First-principles data

| Compound | System | Functional | Remark | Result |
|---|---|---|---|---|
| NH(ads) on clean Rh(111) | 1.01 intact molecules per nm² | RPBE | the same calculation in r2SCAN+rVV10 missed its lab check | adsorbate binding energy Eb (more negative = stronger binding) -4.13 eV |
| W((CH3)3CN)2(N(CH3)2)2 adsorbed on W(110) | - | r2SCAN+rVV10//rev-vdW-DF2 | the same calculation in rev-vdW-DF2 missed its lab check | adsorption energy ΔE_ads (exothermic negative) -5.20 eV; ΔE_form (ref. W(s), CH4(g), NH3(g), H2(g)) 6.41 eV |
| CHCCHCCHCHO* on Ru(0001) | - | r2SCAN+rVV10//rev-vdW-DF2 | the same calculation in rev-vdW-DF2 missed its lab check | adsorption energy ΔE_ads (exothermic negative) -7.12 eV; ΔE_form with CH4, H2O and H2 gases as the energy reference 5.79 eV |
| adsorbed H2O on the hydroxylated (-111) surface of monoclinic HfO2, with 2.3 terminal and 2.3 bridging OH groups per nm² | 0.76 intact molecules per nm² | r2SCAN+rVV10 | not checked against measurements | adsorbate binding energy Eb (more negative = stronger binding) -1.40 eV |